Simulation summary

When the (100) surface of Sc5Sb4S [I4/mmm] (6.0 Å film) is calculated with HSEsol, the work function is 3.98 eV. We ran r2SCAN+rVV10+SOC on a neutral C interstitial in NbRh₇ [Fm3̄m, #225] (32-atom simulation cell) and found that its density of states within about 0.4 eV of the Fermi level is 0.982 states/eV per atom.